1. Mo2FeGaN (space group P4/mmm): DFT (PBEsol) formation energy -0.28 eV/atom